DFT results

Q: What does r²SCAN+rVV10 give for tetrakis(dimethylamido)hafnium adsorbed on a full inhibitor layer of 1,2,4-triazole (bound by triazole + OH* → C2H2N3* + H2O; 3.4 per nm²), less one molecule per cell, on amorphous SiO2 surface with an OH density of 4.1 nm⁻² (cell footprint 1.45 nm²) (remark: one patch of a glass that a learned potential made; the slab has a lower form)?
A: The shortest distance from the molecule's Hf to an inhibitor's N is 2.54 Å, the height of the precursor's Hf above the undisturbed layer's top heavy atom is 0.6 Å and the net Bader charge of the adsorbed molecule is 0.02 e.